We ran r2SCAN meta-GGA on the (10-12) surface of hcp Ru in P63/mmc and found that its surface energy is 3.34 J/m².
When the (100) Rh1 Zn1 surface in Pm-3m, No. 221 is calculated with r2SCAN meta-GGA, the surface energy is 2.15 J/m².
When the (10-10) Al2 Ni2 Zn1 surface in P-3m1, No. 164 (treated as non-magnetic) is calculated with r2SCAN meta-GGA, the surface energy is 1.73 J/m².
We ran r2SCAN meta-GGA on the (001) Si1 Ta1 V1 surface in P4/nmm, No. 129 and found that its surface energy is 2.81 J/m².
When the (111) B2 Mo1 Ti1 surface in Amm2, No. 38 is calculated with r2SCAN meta-GGA, the surface energy is 3.21 J/m².
We ran r2SCAN meta-GGA on the (101) Mg1 Os1 Si1 surface in Pnma, No. 62 and found that its surface energy is 1.54 J/m².
When the (100) rock-salt LaSb surface in Fm-3m, No. 225 is calculated with r2SCAN meta-GGA, the surface energy is 0.54 J/m².
When the (100) surface of NbRh3B in Pm-3m is calculated with r2SCAN meta-GGA, the surface energy is 1.17 J/m².
We ran r2SCAN meta-GGA on the (001) Mg2 O4 Ti1 surface in Pnma, No. 62 (remark: perhaps lowered by a distortion) and found that its surface energy is 1.20 J/m².
When the (201) orthorhombic TiNiSi surface (treated as non-magnetic) is calculated with r2SCAN meta-GGA, the surface energy is 2.62 J/m².
When the (100) surface of VW3 in Fm-3m is calculated with r2SCAN meta-GGA, the surface energy is 4.35 J/m².
We ran r2SCAN meta-GGA on the (010) B1 Mo1 W1 surface in Cmcm, No. 63 and found that its surface energy is 3.11 J/m².